1. α-cristobalite SiO₂(101) surface with 4.9 single silanol groups per nm², gain peak (mostly the antisymmetric Si-O stretch of O bonded to two Si) in the infrared difference spectrum (after less before, reacting groups only, field normal to the surface, 20 cm-1 line width) of the step O-H* + SiMe3(NC4H8) → O-SiMe2(NC4H8)* + CH4, A_cell = 1.6 nm²: r²SCAN+rVV10 (remark: such values missed their lab check in r2SCAN+rVV10; the product may have lower forms) harmonic normal-mode frequency 1120 1/cm